Simulation summary

crystal  symmetry  experimental value  theory  result
cubic Na2MoO4  -  optical gap 4.57 eV (absorption edge from [F(R)hv]^2 plot, UV-Vis diffuse reflectance)  B3LYP  calculated bandgap energy 6.30 eV
hexagonal Lu-Sn compound Lu5Sn3  P63/mcm, No. 193  -  r²SCAN  cohesive energy E_coh 4.64 eV atom⁻¹